Calculated properties

compound & system & method & remark & result \\
\hline
amorphous 1:2:1 indium-gallium-zinc oxide & In atom (bonded to 5 O and 1 H; to 5 O without the defect; 2.29 Å from the defect) at an O vacancy holding one H (charge -1; as H on metal; the missing O was bonded to 2 In and 1 Ga; nearest metals Zn at 1.6 Å, Ga at 1.7 Å, In at 2.3 Å, In at 2.5 Å and In at 3.7 Å) & HSE06 on r2SCAN geometries & such values missed their lab check, which had only other elements; a learned potential made the glass; metals trap two of the electrons, and in HSE06 such forms are almost never as stable as charge +1 & ¹¹⁵In C_Q 242 MHz \\
clean Co(0001) & ordered monolayer of the carboxylic acid C7HF5O2 (R-COOH → RCOO* + ½ H2, R = pentafluorophenyl), surface density 3.81 molecules per nm², 2 in each cell & optB88-vdW on rev-vdW-DF2 geometries & not checked against measurements & reaction energy per molecule relative to the uncoated surface and gas-phase molecules (negative = favorable) -1.80 eV \\
hydroxylated α-Al$_2$O$_3$(0001) with a bridging OH density of 15.3 nm⁻² & band of the C-H stretch of CH bonded to two C (5 modes per cell) at the reacting site after the step O-H* + SiPh(OMe)3 → O-SiPh(OMe)2* + MeOH, simulation cell of 1.4 nm² & PBEsol & not checked against measurements; the product may have lower forms; rough, from few k-points & IR intensity per cell summed over both in-plane directions 36 km/mol \\
amorphous 1:3:2 indium-gallium-zinc oxide & Ga atom (neighbours O at 1.86, 1.88 and 1.92 Å; H at 1.57 Å; nearest metal Zn at 2.85 Å; 1.57 Å from the defect) at an O vacancy holding two H (charge 0; as two H on metals; the missing O was bonded to 2 Ga and 2 Zn; nearest metals Zn at 1.9 Å, Ga at 2.0 Å, Ga at 2.1 Å, Zn at 2.4 Å and Zn at 3.4 Å) & HSE06 ΔSCF on r2SCAN geometries & not checked against measurements; a learned potential made the glass & Ga 2p core-level binding energy shift relative to the Ga average in the defect-free film 0.19 eV \\